Q: What does HISS give for Al replacing Zr near the interface of an amorphous ZrO2 layer on amorphous Al2O3 (d = 1.3 Å from interface 1 into a-ZrO2, local coordination 7 × O) (remark: one site in one model; shallow levels aren't counted)?
A: The equilibrium charge state for EF = E_VBM of a-ZrO2 is 2 e and the stable charge q with the Fermi energy at the amorphous ZrO2 conduction-band edge is -1 e.